First-principles data

When CF3COOH adsorbed on Si(111), with one H on each top Si atom (coverage 0.87 per nm², reacted: C2H2O2F3 (with H from the surface, on Si)) is calculated with rev-vdW-DF2//r2SCAN+rVV10 (remark: not checked against measurements; other products may be lower), the ΔE_ads, reactive, from the gas phase (exothermic < 0) is -1.30 eV.
We ran RPBE-D3//r2SCAN+rVV10 on MoO2Cl2 on amorphous HfO2 (6.7 F per nm²) (coverage 0.84 per nm², reacted: split into MoO2Cl (on Hf and O) and Cl (on Hf), 1 Mo-Cl bond opened) (remark: not checked against measurements; one small patch, and a learned potential made the glass; the surface is metastable, as it has a lower form; other products may be lower) and found that its ΔE_ads, reactive, from the gas phase (exothermic < 0) is -1.08 eV.
We ran rev-vdW-DF2//r2SCAN+rVV10 on HNEt2 adsorbed on α-cristobalite SiO2(101) with 4.9 single silanols per nm² (coverage 0.61 per nm², reacted: C4H12N (with H from the surface, unbound)) (remark: the same calculation in r2SCAN+rVV10 missed its lab check; other products may be lower) and found that its ΔE_ads, reactive, from the gas phase (exothermic < 0) is -1.04 eV.
When Hf(NEt2)4 adsorbed on amorphous Al2O3 with 7.2 OH per nm² (coverage 0.45 per nm², reacted: HfC16H41N4 (with H from the surface, on O)) is calculated with ωB97M-V//r2SCAN+rVV10 (remark: not checked against measurements; one small patch, and a learned potential made the glass; the surface is metastable, as it has a lower form; other products may be lower), the ΔE_ads, reactive, from the gas phase (exothermic < 0) is -2.61 eV.
When HI over Ru(0001) partly covered by a (2×2) O adlayer of one-quarter monolayer in hcp threefold hollows (coverage 0.99 per nm², reacted: split into I (on Ru) and H (on Ru), 1 I-H bond opened) is calculated with RPBE (remark: not checked against measurements; other products may be lower), the ΔE_ads, reactive, from the gas phase (exothermic < 0) is -1.44 eV.
We ran RPBE-D3//r2SCAN+rVV10 on Cl2 adsorbed on hydroxylated monoclinic ZrO2(-111), with 4.5 bridging OH per nm² (coverage 0.75 per nm², reacted: split into Cl (on Zr) and OHCl (with OH from the surface, on Zr), 1 Cl-Cl bond opened) (remark: not checked against measurements; other products may be lower) and found that its ΔE_ads, reactive, from the gas phase (exothermic < 0) is -0.77 eV.